{"formula": "elementary step SiClF3* → SiClF2* + F* on the Si-terminated ZrSi2(021) surface, axes c < a < b", "xc": "rev-vdW-DF2", "remark": "the saddle is mainly another motion than the bond's breaking", "F-Si distance in the transition state (breaking bond) [Å]": 1.72, "magnitude of the transition state's imaginary frequency (rigid slab) [cm-1]": 47, "net Bader charge on the adsorbate in the transition state [e]": -0.42, "zero-point correction to the forward barrier [eV]": -0.04}
{"formula": "splitting of adsorbed SiF2I into adsorbed SiFI and one fluorine adatom on the silicon-terminated (210) face of HfSi (axis lengths b < c < a)", "xc": "rev-vdW-DF2", "F-Si distance in the transition state (breaking bond) [Å]": 2.52, "magnitude of the transition state's imaginary frequency (rigid slab) [cm-1]": 118, "net Bader charge on the adsorbate in the transition state [e]": -0.95, "zero-point correction to the forward barrier [eV]": -0.02}